Relaxed structures from a DFT study of an As vacancy near the interface of pseudomorphic In0.5Al0.5As on In0.5Ga0.5As(001)

They can include metastable forms and reference structures, such as a clean host or a free molecule. Learned potentials proposed many of the starting structures, and made any amorphous part.

A periodic cell (Al48As191Ga48In96, net moment 1 μB), relaxed in HSE06:
383
Lattice="11.8138 11.8138 0 -11.8138 11.8138 0 0 0 35.1779" pbc="T T T"
As -4.308 4.421 0.684
As 1.597 4.421 0.687
As -1.59 7.372 0.686
As 4.312 7.373 0.686
As -10.215 10.327 0.684
As -4.304 10.323 0.682
As 1.597 10.326 0.684
As 7.5 10.328 0.679
As -7.498 13.28 0.686
As -1.591 13.275 0.682
As 4.312 13.277 0.677
As 10.22 13.281 0.685
As -4.31 16.234 0.684
As 1.6 16.223 0.671
As -1.595 19.187 0.678
As 4.32 19.184 0.681
In -5.9 11.802 2.149
In 5.908 11.806 2.149
In 0.006 17.707 2.138
In 0.003 5.899 2.156
Ga -2.947 8.85 2.16
Ga 2.955 8.853 2.16
In 0.004 11.803 2.153
Ga -8.857 14.76 2.159
Ga -2.949 14.757 2.155
Ga 2.956 14.755 2.154
Ga 8.863 14.76 2.159
In -5.905 17.712 2.151
In 5.913 17.711 2.153
Ga -2.953 20.666 2.153
Ga 2.96 20.664 2.154
In 0.003 23.62 2.151
As -1.59 4.427 3.626
As 4.318 4.427 3.625
As -4.316 7.377 3.624
As 1.59 7.379 3.627
As -7.494 10.332 3.621
As -1.588 10.333 3.625
As 4.317 10.335 3.625
As 10.223 10.333 3.62
As -10.224 13.284 3.623
As -4.315 13.283 3.622
As 1.59 13.283 3.623
As 7.494 13.284 3.622
As -1.586 16.24 3.618
As 4.317 16.238 3.62
As -4.317 19.192 3.621
As 1.59 19.186 3.615
In 0.001 2.95 5.092
Ga -2.953 5.905 5.095
Ga 2.955 5.905 5.094
In -5.905 8.857 5.092
In 0.001 8.858 5.096
In 5.908 8.858 5.091
Ga -8.859 11.81 5.09
Ga -2.952 11.811 5.093
Ga 2.954 11.812 5.095
Ga 8.86 11.811 5.09
In -5.904 14.763 5.09
In 0.002 14.765 5.09
In 5.906 14.764 5.092
Ga -2.951 17.718 5.088
Ga 2.954 17.716 5.089
In 0.001 20.668 5.085
As -4.321 4.431 6.562
As 1.588 4.431 6.561
As -1.593 7.385 6.564
As 4.316 7.386 6.562
As -10.226 10.336 6.556
As -4.319 10.338 6.561
As 1.588 10.34 6.565
As 7.495 10.338 6.56
As -7.498 13.291 6.559
As -1.591 13.292 6.561
As 4.314 13.293 6.565
As 10.221 13.291 6.559
As -4.317 16.245 6.559
As 1.588 16.245 6.561
As -1.591 19.198 6.558
As 4.314 19.197 6.559
In -0.001 0.001 8.026
Ga -2.956 2.956 8.03
Ga 2.952 2.956 8.028
In -5.911 5.91 8.032
In -0.001 5.909 8.03
In 5.907 5.91 8.029
Ga -8.863 8.863 8.027
Ga -2.956 8.865 8.033
Ga 2.953 8.865 8.033
Ga 8.86 8.863 8.028
In -5.909 11.817 8.029
In -0.001 11.82 8.035
In 5.906 11.816 8.031
Ga -2.954 14.771 8.03
Ga 2.951 14.773 8.035
In -0.001 17.724 8.03
As -1.595 4.436 9.498
As 4.313 4.436 9.497
As -4.324 7.391 9.501
As 1.585 7.39 9.499
As -7.502 10.343 9.497
As -1.596 10.346 9.502
As 4.314 10.344 9.502
As 10.221 10.343 9.497
As -10.228 13.296 9.495
As -4.322 13.298 9.498
As 1.584 13.301 9.507
As 7.493 13.297 9.5
As -1.593 16.251 9.5
As 4.31 16.253 9.505
As -4.32 19.204 9.499
As 1.585 19.206 9.498
In -0.003 2.961 10.966
Ga -2.958 5.916 10.968
Ga 2.95 5.915 10.966
In -5.914 8.871 10.971
In -0.004 8.869 10.969
In 5.906 8.869 10.97
Ga -8.865 11.823 10.966
Ga -2.961 11.825 10.971
Ga 2.951 11.824 10.972
Ga 8.859 11.822 10.968
In -5.912 14.775 10.967
In -0.005 14.782 10.978
In 5.904 14.776 10.969
Ga -2.957 17.73 10.969
Ga 2.946 17.736 10.973
In -0.003 20.684 10.969
As -4.322 4.442 12.438
As 1.583 4.442 12.435
As -1.598 7.396 12.437
As 4.311 7.394 12.436
As 1.583 10.349 12.437
As 7.495 10.349 12.439
As -10.231 10.352 12.437
As -4.33 10.353 12.441
As -7.505 13.302 12.435
As -1.602 13.306 12.442
As 4.314 13.303 12.441
As 10.22 13.302 12.436
As -4.326 16.257 12.436
As 1.578 16.268 12.448
As -1.595 19.21 12.438
As 4.307 19.216 12.443
In -0.003 0.017 13.908
Ga -2.955 2.967 13.906
Ga 2.946 2.967 13.905
In -5.913 5.922 13.904
In -0.006 5.92 13.904
In 5.898 5.918 13.908
Ga -8.87 8.883 13.914
Ga -2.963 8.876 13.905
Ga 2.949 8.873 13.905
Ga 8.859 8.874 13.909
In -5.921 11.83 13.913
In -0.009 11.827 13.904
In 5.908 11.828 13.91
Ga -2.969 14.784 13.912
Ga 2.95 14.789 13.904
In -0.012 17.747 13.926
As -1.595 4.446 15.375
As 4.305 4.444 15.376
As -4.329 7.402 15.373
As 1.581 7.4 15.372
As 4.314 10.349 15.371
As -7.517 10.366 15.39
As -1.603 10.354 15.372
As 10.223 10.353 15.377
As -10.233 13.313 15.378
As -4.341 13.316 15.384
As 1.579 13.316 15.363
As 7.499 13.307 15.378
As -1.611 16.263 15.384
As 4.316 16.261 15.377
As -4.325 19.213 15.372
As 1.577 19.233 15.393
Ga -2.962 5.926 16.838
Ga 2.94 5.921 16.842
In -5.922 8.879 16.84
In -0.01 8.877 16.84
In 5.905 8.874 16.845
Ga -2.97 11.835 16.835
Ga 2.949 11.843 16.819
Ga 8.867 11.831 16.846
In -0.012 14.786 16.841
In 5.915 14.79 16.849
Ga 2.946 17.741 16.837
In -0.002 2.979 16.853
Ga -8.879 11.849 16.866
In -5.933 14.789 16.866
Ga -2.979 17.738 16.855
In 0.001 20.723 16.878
As -4.302 4.445 18.323
As 1.584 4.455 18.326
As -1.61 7.407 18.306
As 4.302 7.402 18.308
As -4.335 10.363 18.305
As 1.584 10.376 18.283
As 7.501 10.352 18.307
As -1.615 13.317 18.305
As 4.312 13.308 18.299
As 10.224 13.314 18.323
As -4.357 16.274 18.343
As 1.592 16.254 18.304
As -1.597 19.213 18.309
As 4.298 19.221 18.311
As -10.242 10.407 18.368
As -7.541 13.339 18.354
Al 2.95 8.91 19.736
Al -2.931 2.974 19.795
Al 2.914 3.001 19.842
In -5.917 5.922 19.766
In -0.028 5.926 19.782
In 5.84 5.925 19.831
Al -8.873 8.886 19.775
Al -2.975 8.884 19.76
Al 8.862 8.876 19.764
In -5.93 11.838 19.773
In -0.01 11.84 19.759
In 5.91 11.838 19.767
Al -2.977 14.787 19.771
Al 2.953 14.777 19.764
In -0.003 17.73 19.767
In 0.005 0.106 19.872
As -4.323 7.403 21.222
As 1.563 7.471 21.183
As -7.528 10.366 21.245
As -1.628 10.377 21.211
As 4.312 10.354 21.223
As 10.215 10.35 21.238
As -4.343 13.322 21.244
As 1.601 13.298 21.228
As 7.512 13.304 21.234
As -1.6 16.249 21.229
As 4.309 16.248 21.23
As -4.306 19.209 21.23
As 1.598 19.204 21.232
As -1.567 4.428 21.277
As 1.545 1.634 21.406
As 4.187 4.51 21.354
Al -2.946 5.931 22.673
In -5.924 8.867 22.69
In -0.048 8.893 22.678
In 5.93 8.895 22.682
Al -8.907 11.828 22.703
Al -2.97 11.835 22.69
Al 2.951 11.815 22.695
Al 8.866 11.827 22.697
In -5.928 14.835 22.692
In 0.001 14.771 22.691
In 5.915 14.779 22.701
Al -2.945 17.734 22.687
Al 2.953 17.721 22.691
In -0.006 20.675 22.692
Al 2.804 6.076 22.792
In 0.05 3.212 23.033
As -4.281 4.426 24.149
As -1.51 7.298 24.143
As -4.263 10.288 24.143
As 1.605 10.321 24.146
As -7.463 13.253 24.147
As 4.34 7.431 24.163
As -10.214 10.323 24.168
As 7.52 10.352 24.166
As -1.592 13.286 24.155
As 4.309 13.293 24.152
As 10.205 13.295 24.167
As -4.283 16.243 24.156
As 1.603 16.241 24.156
As -1.598 19.197 24.163
As 4.311 19.189 24.158
In 0.402 5.562 24.972
Al -2.922 2.961 25.649
In -5.89 5.887 25.604
Al -2.882 8.789 25.598
Al 2.952 8.842 25.634
Al 8.854 8.853 25.623
In -5.848 11.744 25.633
In 0.015 11.798 25.608
In 5.907 11.819 25.619
In 11.775 11.778 25.595
Al -2.936 14.756 25.62
Al 2.958 14.763 25.62
In -5.887 17.727 25.582
In 0.004 17.714 25.618
Al 2.959 20.655 25.624
Al -8.599 14.41 25.935
As -1.436 4.507 26.885
As 1.576 7.198 26.885
As 4.325 4.423 27.068
As -4.275 7.353 27.061
As -7.487 10.306 27.09
As -1.572 10.299 27.062
As 4.305 10.335 27.079
As 10.206 10.316 27.098
As -4.281 13.264 27.08
As 1.604 13.281 27.078
As 7.508 13.29 27.086
As -1.594 16.236 27.085
As 4.317 16.237 27.079
As -4.314 19.186 27.088
As 1.604 19.184 27.088
As -10.271 13.194 27.166
Al -2.858 5.856 28.447
In 0.035 8.724 28.421
In -0.053 3.011 28.512
Al 2.913 5.892 28.51
In -5.871 8.818 28.537
In 5.897 8.857 28.543
Al -2.923 11.773 28.538
Al 2.951 11.797 28.543
Al 8.852 11.809 28.547
In 0.008 14.753 28.544
In 5.909 14.755 28.548
Al -2.952 17.709 28.543
Al 2.964 17.705 28.545
In -0.001 20.652 28.55
Al -8.841 11.742 28.592
In -5.877 14.726 28.558
As 1.59 10.257 29.936
As -4.253 4.419 29.954
As 1.604 4.403 29.996
As -1.578 7.348 29.969
As 4.293 7.354 29.976
As -10.214 10.291 30.037
As -4.289 10.311 30.001
As 7.505 10.323 30.009
As -7.496 13.265 30.014
As -1.588 13.265 30.001
As 4.305 13.276 30.007
As 10.224 13.287 29.991
As -4.303 16.23 30.011
As 1.607 16.23 30.008
As -1.602 19.179 30.014
As 4.328 19.175 30.006
In -5.863 5.877 31.44
Al -2.926 8.828 31.448
Al 2.95 8.836 31.448
In 0.018 11.754 31.429
In 0.009 5.89 31.46
In 5.894 5.894 31.461
In -11.81 11.811 31.465
In -5.886 11.784 31.472
In 5.906 11.802 31.472
Al -2.944 14.74 31.469
Al -8.858 14.75 31.47
Al 2.959 14.751 31.472
Al 8.867 14.755 31.458
In 0.005 17.703 31.472
Al 2.973 20.639 31.486
Al -2.955 20.663 31.473
As -1.592 4.416 32.929
As 4.308 4.415 32.935
As -4.288 7.363 32.922
As 1.605 7.365 32.929
As -7.495 10.32 32.939
As -1.589 10.314 32.922
As 4.301 10.316 32.92
As 10.217 10.33 32.93
As -10.208 13.275 32.937
As -4.299 13.271 32.937
As 1.598 13.253 32.91
As 7.512 13.28 32.928
As -1.598 16.226 32.932
As 4.329 16.234 32.918
As -4.313 19.18 32.928
As 1.605 19.174 32.942
In 0.003 2.943 34.398
Al -2.943 5.892 34.398
Al 2.955 5.895 34.401
In -5.889 8.838 34.392
In 0.007 8.844 34.395
In 5.903 8.848 34.393
Al -8.852 11.8 34.402
Al -2.941 11.792 34.395
Al 2.955 11.795 34.392
Al 8.862 11.805 34.398
In 0.006 14.737 34.383
In -5.902 14.753 34.397
In 5.913 14.755 34.395
Al -2.954 17.706 34.395
Al 2.97 17.7 34.395
In 0.004 20.665 34.394

A periodic cell (Al48As191Ga48In96, charge -1), relaxed in HSE06:
383
Lattice="11.8138 11.8138 0 -11.8138 11.8138 0 0 0 35.1779" pbc="T T T"
As -4.307 4.426 0.677
As 1.593 4.424 0.68
As -1.591 7.378 0.679
As 4.308 7.376 0.679
As -10.22 10.33 0.678
As -4.31 10.328 0.675
As 1.594 10.33 0.676
As 7.498 10.331 0.67
As -7.504 13.283 0.68
As -1.598 13.28 0.675
As 4.313 13.282 0.669
As 10.219 13.285 0.678
As -4.319 16.235 0.677
As 1.594 16.229 0.66
As -1.6 19.189 0.669
As 4.317 19.19 0.674
In -5.903 5.902 2.143
In 0.002 5.903 2.147
In -5.904 11.807 2.142
In 0 11.808 2.143
In 5.907 11.809 2.14
Ga -2.955 14.761 2.148
Ga 2.951 14.759 2.142
In -5.909 17.716 2.145
In 0.003 17.714 2.13
Ga -2.955 20.669 2.145
Ga 2.956 20.667 2.148
In 0 23.623 2.144
Ga -2.951 8.855 2.151
Ga 2.952 8.856 2.152
Ga -8.861 14.762 2.153
Ga 8.862 14.763 2.152
As -1.59 4.429 3.622
As 4.317 4.428 3.622
As -4.317 7.379 3.62
As 1.589 7.38 3.623
As -7.495 10.334 3.618
As -1.589 10.336 3.62
As 4.317 10.337 3.619
As 10.223 10.334 3.616
As -10.225 13.285 3.62
As -4.318 13.285 3.619
As 1.589 13.285 3.617
As 7.494 13.285 3.618
As -1.587 16.243 3.613
As 4.315 16.24 3.613
As -4.318 19.193 3.618
As 1.589 19.189 3.613
In 0.001 2.952 5.089
Ga -2.953 5.906 5.091
Ga 2.954 5.906 5.091
In -5.906 8.858 5.089
In 0.001 8.861 5.092
In 5.908 8.86 5.087
Ga -8.859 11.811 5.088
Ga -2.952 11.813 5.091
Ga 2.954 11.814 5.09
Ga 8.86 11.812 5.087
In -5.904 14.765 5.089
In 0.001 14.767 5.086
In 5.905 14.766 5.086
Ga -2.95 17.719 5.086
Ga 2.953 17.717 5.086
In 0.001 20.67 5.084
As -4.32 4.43 6.56
As 1.589 4.431 6.56
As -1.591 7.385 6.562
As 4.318 7.386 6.56
As -10.224 10.335 6.557
As -4.317 10.338 6.561
As 1.589 10.34 6.563
As 7.496 10.337 6.559
As -7.496 13.29 6.56
As -1.589 13.293 6.561
As 4.316 13.293 6.562
As 10.223 13.29 6.558
As -4.314 16.244 6.56
As 1.589 16.244 6.56
As -1.589 19.197 6.559
As 4.316 19.196 6.558
In 0.001 0.001 8.028
Ga -2.953 2.955 8.029
Ga 2.955 2.955 8.03
In -5.909 5.909 8.034
In 0.001 5.909 8.031
In 5.909 5.91 8.031
Ga -8.86 8.861 8.031
Ga -2.954 8.864 8.034
Ga 2.955 8.864 8.032
Ga 8.862 8.862 8.03
In -5.906 11.816 8.033
In 0.001 11.819 8.036
In 5.908 11.817 8.031
Ga -2.95 14.77 8.035
Ga 2.954 14.772 8.035
In 0.001 17.722 8.034
As -1.59 4.434 9.499
As 4.317 4.435 9.499
As -4.319 7.388 9.503
As 1.589 7.389 9.5
As -7.497 10.339 9.502
As -1.592 10.343 9.505
As 4.318 10.342 9.503
As 10.224 10.341 9.501
As -10.225 13.294 9.498
As -4.318 13.295 9.503
As 1.589 13.299 9.508
As 7.497 13.295 9.501
As -1.587 16.248 9.508
As 4.315 16.25 9.508
As -4.317 19.203 9.502
As 1.589 19.202 9.503
In 0.002 2.959 10.971
Ga -2.952 5.912 10.972
Ga 2.953 5.913 10.971
In -5.907 8.867 10.978
In 0 8.866 10.974
In 5.909 8.868 10.977
Ga -8.861 11.819 10.972
Ga -2.955 11.82 10.979
Ga 2.956 11.821 10.976
Ga 8.863 11.82 10.973
In -5.908 14.773 10.973
In 0.004 14.776 10.988
In 5.911 14.774 10.975
Ga -2.955 17.728 10.976
Ga 2.951 17.731 10.981
In 0 20.681 10.975
As -4.313 4.437 12.443
As 1.588 4.438 12.44
As -1.59 7.389 12.442
As 4.314 7.392 12.44
As -10.225 10.346 12.443
As -4.32 10.345 12.45
As 1.589 10.346 12.442
As 7.499 10.348 12.446
As -7.501 13.298 12.44
As 4.322 13.298 12.446
As 10.227 13.297 12.441
As -4.324 16.255 12.443
As -1.593 19.208 12.446
As -1.595 13.299 12.451
As 1.589 16.261 12.46
As 4.317 19.206 12.451
In 0.003 0.012 13.919
Ga -2.943 2.965 13.918
Ga 2.951 2.963 13.915
In -5.9 5.915 13.918
In -0.001 5.914 13.916
In 5.898 5.915 13.918
Ga -8.863 8.873 13.92
Ga -2.953 8.865 13.918
Ga 2.953 8.871 13.914
Ga 8.862 8.874 13.921
In -5.915 11.824 13.919
In -0.002 11.818 13.919
In 5.915 11.827 13.924
Ga -2.964 14.779 13.919
Ga 2.969 14.783 13.92
In -0.013 17.736 13.933
As -1.581 4.436 15.39
As 4.307 4.441 15.386
As -4.309 7.386 15.389
As 1.587 7.396 15.38
As -1.589 10.338 15.389
As 4.318 10.347 15.381
As -7.507 10.354 15.392
As 10.229 10.35 15.39
As -10.225 13.306 15.387
As -4.334 13.31 15.387
As 1.584 13.317 15.37
As 7.512 13.305 15.389
As 4.349 16.241 15.399
As -1.62 16.264 15.396
As -4.328 19.213 15.381
As 1.589 19.212 15.391
In -5.91 8.868 16.845
Ga -2.962 11.825 16.841
Ga 2.959 11.849 16.829
In -0.013 14.786 16.846
Ga 2.962 17.72 16.84
In 0.014 2.971 16.877
Ga -2.94 5.913 16.872
Ga 2.936 5.916 16.86
In -0.001 8.858 16.87
In 5.904 8.871 16.863
Ga -8.869 11.837 16.872
Ga 8.877 11.836 16.869
In -5.927 14.78 16.872
In 5.967 14.792 16.898
Ga -2.998 17.734 16.877
In 0.004 20.696 16.872
As 1.586 4.457 18.349
As -1.579 7.373 18.346
As 4.292 7.406 18.322
As -4.321 10.349 18.307
As -10.222 10.361 18.349
As 1.584 10.392 18.287
As 7.505 10.352 18.318
As -1.625 13.327 18.306
As 4.328 13.312 18.309
As 10.24 13.311 18.349
As 1.593 16.251 18.309
As -1.603 19.205 18.315
As 4.327 19.184 18.306
As -4.222 4.418 18.392
As -7.527 13.329 18.355
As -4.394 16.286 18.37
Al 2.95 8.932 19.745
In 0.006 0.038 19.843
In -5.875 5.908 19.78
Al -2.96 8.869 19.767
Al 8.849 8.86 19.777
In -5.923 11.82 19.776
In -0.013 11.859 19.761
In 5.934 11.854 19.785
Al -2.999 14.791 19.777
Al 2.963 14.782 19.771
In -0.011 17.72 19.777
Al 2.959 20.654 19.762
Al -2.801 2.993 19.922
Al 2.92 2.987 19.852
In -0.032 5.875 19.873
In 5.777 5.912 19.888
As -4.253 7.353 21.24
As 1.544 7.518 21.18
As -7.474 10.277 21.218
As 10.214 10.321 21.242
As -1.649 10.412 21.2
As 4.316 10.378 21.227
As -4.374 13.342 21.245
As 1.598 13.314 21.231
As -1.621 16.25 21.234
As 4.328 16.244 21.234
As -4.334 19.202 21.24
As 1.599 19.187 21.231
As -10.209 13.314 21.321
As 7.547 13.307 21.254
As 4.091 4.529 21.424
As -1.331 4.299 21.512
Al -2.844 5.878 22.689
In -5.868 8.819 22.694
In -0.071 8.943 22.671
In 5.908 8.899 22.695
Al -8.839 11.752 22.655
Al 2.952 11.836 22.7
Al 8.899 11.824 22.711
Al -2.998 11.858 22.689
In -6.007 14.807 22.71
In -0.011 14.78 22.694
In 5.942 14.784 22.711
Al -2.984 17.719 22.701
Al 2.963 17.714 22.691
In -0.001 20.657 22.705
Al 2.651 6.129 22.882
In 0.558 2.928 23.349
As -4.292 10.326 24.147
As -7.519 13.214 24.14
As -4.254 4.431 24.155
As -1.55 7.385 24.157
As 4.294 7.461 24.171
As -10.218 10.318 24.161
As 1.595 10.358 24.15
As 7.522 10.35 24.164
As -1.616 13.306 24.154
As 4.321 13.308 24.155
As 10.264 13.289 24.154
As -4.351 16.245 24.156
As 1.6 16.245 24.156
As -1.616 19.182 24.158
As 4.321 19.18 24.156
In 0.556 5.931 24.965
Al 2.653 2.733 25.431
Al -2.844 2.984 25.62
In -5.871 5.891 25.601
In 5.807 5.869 25.602
Al 8.816 8.818 25.622
Al -2.915 8.852 25.599
In -5.906 11.777 25.617
In -0.001 11.832 25.607
In 5.946 11.856 25.617
Al -2.984 14.77 25.61
Al 2.963 14.775 25.62
In -0.011 17.71 25.618
Al 2.953 20.653 25.61
In -0.07 23.546 25.641
Al 2.974 8.923 25.656
As -1.33 4.56 26.799
As 4.091 4.333 26.886
As 1.603 7.363 26.99
As -4.266 7.37 27.055
As -7.498 10.296 27.085
As 10.165 10.262 27.11
As -1.6 10.353 27.069
As 4.339 10.397 27.092
As -10.268 13.158 27.13
As -4.335 13.288 27.07
As 1.599 13.303 27.079
As 7.561 13.324 27.07
As -1.622 16.238 27.077
As 4.329 16.244 27.078
As -4.374 19.149 27.066
As 1.599 19.177 27.08
In -0.031 2.986 28.439
Al -2.801 5.87 28.387
In -6.039 14.762 28.424
Al 2.918 5.875 28.457
In -5.879 8.822 28.527
In 0.005 8.825 28.47
In 5.891 8.855 28.536
Al -2.965 11.815 28.532
Al 2.959 11.835 28.547
Al 8.854 11.807 28.542
In -0.011 14.769 28.535
In 5.939 14.767 28.532
Al -3 17.698 28.533
Al 2.963 17.707 28.539
Al -8.865 11.742 28.565
In -0.013 20.63 28.552
As -4.216 4.442 29.919
As -4.39 16.2 29.941
As 1.593 4.404 29.963
As 4.28 7.347 29.956
As -1.58 7.365 29.963
As -10.225 10.282 30.027
As -4.303 10.323 29.995
As 1.597 10.314 29.963
As 7.498 10.325 30.004
As -7.528 13.269 29.991
As -1.608 13.285 29.998
As 4.323 13.306 30.006
As 10.229 13.303 29.966
As 1.598 16.237 30.003
As -1.631 19.163 30.006
As 4.324 19.178 30.003
In -0.001 0.004 31.44
Al -2.939 2.949 31.435
Al 2.937 2.945 31.447
In -5.845 5.883 31.411
In 0.014 5.891 31.432
In 5.886 5.895 31.436
Al -2.936 8.84 31.438
Al 2.946 8.838 31.433
In -5.908 11.805 31.447
In 0.004 11.794 31.437
Al -2.997 14.757 31.43
Al 8.851 8.849 31.464
In 5.904 11.808 31.464
Al 2.962 14.769 31.466
In -0.013 17.703 31.463
Al 2.96 20.639 31.478
As -1.591 4.427 32.915
As 4.296 4.421 32.919
As -4.29 7.372 32.916
As 1.6 7.369 32.917
As -7.505 10.328 32.925
As -1.595 10.326 32.915
As 4.297 10.321 32.913
As 10.213 10.337 32.917
As -10.217 13.279 32.925
As -4.316 13.277 32.924
As 1.599 13.277 32.914
As 7.515 13.29 32.915
As -1.63 16.226 32.91
As 4.341 16.25 32.906
As -4.325 19.178 32.917
As 1.594 19.171 32.936
In -0.001 2.948 34.384
Al -2.942 5.897 34.387
Al 2.95 5.899 34.389
In -5.898 8.848 34.377
In 0.003 8.85 34.38
In 5.899 8.851 34.381
Al -8.861 11.805 34.39
Al -2.952 11.802 34.383
Al 2.951 11.802 34.384
Al 8.861 11.811 34.386
In -5.916 14.76 34.382
In -0.013 14.753 34.368
In 5.914 14.76 34.382
Al -2.965 17.71 34.385
Al 2.969 17.706 34.385
In -0.002 20.671 34.382
